We ran HSE06 on a complex of a magnesium-for-aluminum substitution and a calcium-for-lanthanum substitution (Mg<sub>Al</sub>–Ca<sub>La</sub>) in rhombohedral LaAlO<sub>3</sub> (space group R-3c) (ground-state configuration in each charge state) (remark: rough, as the host's stress is far from linear; the pair may not be bound; it may have changed its form; not checked against measurements) and found that its formation enthalpy change of the defect in charge state -2 with -2% equibiaxial strain in the (001) plane, Fermi energy at the valence-band edge is 153 meV.

When an O vacancy with added F near the interface of amorphous ZrO2 on amorphous Al2O3 (0.1 Å into the amorphous Al2O3 from interface 1) is calculated with HSE06 (remark: one site in one model; the defect moves or rebonds away from this site; a lower structure may be missing; includes a wider rearrangement of the stack; not checked against measurements), the binding energy of F relative to a free F atom (positive if bound), charge state +2 before and after binding is 1.49 eV, the energy required to remove the F atom to a free atom, with the Fermi level at the VBM of amorphous ZrO<sub>2</sub> is 2.31 eV and the energy gain on capture of a free F atom (positive if bound), Fermi level at the centre of the a-ZrO<sub>2</sub> gap is 3.62 eV.

We ran DD-r²SCAN on Au on Ge's site in diamond-cubic Ge (space group Fd-3m) (in its lowest form at each charge) (remark: the spin is unsure) and found that its triply degenerate eigenvalue of the elastic dipole tensor (q = 0, > 0 for dilatation of the crystal) is 2.1 eV.

We ran r²SCAN+rVV10//rev-vdW-DF2 on Ir(hfac)(CO)2 adsorbed on Ir(211) precovered with 5.5 H per nm² (1.82 nm² cell, hfac: hexafluoroacetylacetonate) (remark: the same calculation in rev-vdW-DF2 missed its lab check on clean surfaces; an adsorbed state may be short-lived) and found that its adsorption energy difference from the bare surface (positive if weaker) is 1.29 eV.

We ran harmonic transition-state theory on r²SCAN+rVV10//rev-vdW-DF2 on the elementary step CH<sub>3</sub>CN* → CH<sub>2</sub>CN* + H* over Al/Co-terminated CoAl(110) with 14.3 Al adatoms per nm² (slab cell with a surface area of 0.91 nm²) (remark: the same calculation in rev-vdW-DF2 missed its lab check on clean surfaces' barriers; the slab's lower magnetic state isn't used) and found that its log10 of the forward rate constant in s⁻¹ at 200 °C is 2.5, its log10 of the forward rate constant in s⁻¹ at 300 °C is 4.2, its log10 of the forward rate constant in s⁻¹ at 400 °C is 5.5, its log10 k<sub>b</sub> (s⁻¹ per site, unit coverages) at 300 °C is 0.1 and its log10 of the probability of reaction per surface impingement from the gas at 300 °C is -0.3.

We ran r²SCAN+rVV10 on a (0001) slab in vacuum with 7 cation layers cleaved from bulk wurtzite AlN (space group P6_3mc) (2×2 supercell, 3 × (OH⁻ on the +P face, H⁺ on the −P face), 1 Ga_Al per 33 Å² cell in the outermost +P cation layer) (remark: not checked against measurements; sensitive to the arrangement of H; the k-mesh can miss a band edge) and found that its IP of the P+ surface is 5.26 eV, its ionization potential of the negatively polarized surface is 3.37 eV, its electron affinity (positive polarization face) is 2.69 eV, its electron affinity (EA) on the face with negative polarisation charge is 0.79 eV and its calculated band-gap energy (counting any surface states) is 2.6 eV.

We ran HSE06 on interstitial hydrogen near the interface between amorphous La<sub>2</sub>O<sub>3</sub> and the underlying amorphous SiO<sub>2</sub> (in amorphous La<sub>2</sub>O<sub>3</sub>, 4.0 Å away from interface 1, relaxed coordination 1 × La + 1 × O in charge state +1 and 3 × La in charge state -1) (remark: one site in one model; the H stays a proton, with its electrons on the stack's own atoms; a charge may be bound only by the small cell) and found that its total spin moment in charge state 0 is 1 μB, its nearest-neighbor distance of the H atom, to O, charge state 0 is 0.986 angstrom, its IAO charge of the H atom, charge state 0 is 0.35 e and its largest Hirshfeld atomic magnetic moment, on La, in charge state 0 is 0.20 μB.

When an unsupported 6-cation-layer (100) slab cleaved from ferroelectric o-HfO<sub>2</sub> (Pca21) (spontaneous polarization along c, 1×2 cell, bare surfaces, 1 Hf replaced by Si per 51 Å² cell, dopants at the slab centre) is calculated with one-shot HSE06 on r²SCAN+rVV10 orbitals and geometries (remark: not checked against measurements; includes the doped film's leaving its phase), the E<sub>sol</sub> (α-cristobalite in, m-HfO<sub>2</sub> out) is 0.173 eV per Si.

When (Li, P) co-doped layered hexagonal AlN with 8.33% Li and 8.33% P on the cation sites, layers held flat (stress-free, Al<sub>40</sub>Li<sub>4</sub>P<sub>4</sub>N<sub>48</sub> SQS supercell, one configuration) is calculated with r²SCAN+rVV10, the effective coordination number (ECN) of Al is 4.5, the mean bond length around Al is 1.931 angstrom, the effective coordination number (ECN) of Li is 4.7, the mean bond length around Li is 2.045 angstrom, the effective coordination number (ECN) of P is 4.4 and the mean bond length around P is 1.743 angstrom.

When in-plane N diffusion in the Σ5 (310)/[001] symmetric tilt GB of BCC Ta is calculated with RPBE (remark: the same calculation in r2SCAN missed its lab check), the activation enthalpy of diffusion in the [001] direction, including any defect formation enthalpy is 1.20 eV, the activation enthalpy of diffusion in the [1-30] direction, including any defect formation enthalpy is 1.20 eV, the activation energy in the easiest direction minus the bulk value is -0.19 eV and the Q<sub>gb</sub> − Q<sub>v</sub> + E<sub>seg</sub> (minimum over directions, E<sub>seg</sub> < 0 for segregation) is -0.69 eV.

We ran r²SCAN on a Ga atom (bonded to 4 O; 3.33 Å from the defect) at an O vacancy holding two H (charge 0; as two H on metals; the missing O was bonded to 3 Ga; nearest metals Ga at 1.8 Å, Ga at 2.1 Å, Ga at 2.2 Å, Zn at 3.4 Å and Ga at 3.5 Å) in amorphous Ga-Zn oxide (Ga:Zn = 2:1) (remark: not checked against measurements; a learned potential made the glass; with the core hole its sign may differ) and found that its Ga 1s XPS binding energy shift (initial-state approximation) referenced to the mean of all Ga sites in the defect-free film is -0.10 eV and its initial-state Ga 1s core-level binding energy shift relative to the same atom in the defect-free structure is 0.05 eV.

When the aqueous oxidation of the Si-Si bond of SiH2-SiH2 in the ring SiH2(SiH2)5 (a cluster model of amorphous silicon) by H2O2 (multistep oxidation in 1 M etchant with 3 extra explicit solvent waters) is calculated with ωB97M-V/SMD//B3LYP-D4 (remark: this method missed its lab check; the change with temperature is unreliable), the Gibbs free energy barrier at 80 °C (largest rise from the reactants or any preceding minimum) is 138.9 kJ mol⁻¹ and the lg(k/s⁻¹) per bond from Eyring theory at 80 °C and c(etchant) = 1 mol/L is -7.7.